{"compound": "O12P4Ti", "space_group": "C2/c, monoclinic", "method": "r2SCAN shifted to the HSE06 gap", "refractive index at 589 nm at 47° to the c axis": 1.71, "refractive index n along [010] at λ = 589 nm": 1.73, "589 nm refractive index along an indicatrix axis inclined at 20° to a": 1.84}
{"compound": "ordered K0.5Na0.5MgSb", "space_group": "P4mm, tetragonal", "method": "r2SCAN+rVV10 shifted to the HSE06 gap", "n(E ⊥ c) at 589 nm": 3.33, "n (E ∥ c, λ = 589 nm)": 3.32}
{"compound": "Ba2F3I", "space_group": "P-3m1, trigonal", "method": "r2SCAN shifted to the HSE06 gap", "n(E ⊥ c) at 589 nm": 1.79, "n (E ∥ c, λ = 589 nm)": 1.81}
{"compound": "CsF4IPb2", "space_group": "P4/mmm, tetragonal", "method": "r2SCAN shifted to the HSE06 gap", "n(E ⊥ c) at 589 nm": 2.06, "n (E ∥ c, λ = 589 nm)": 1.96}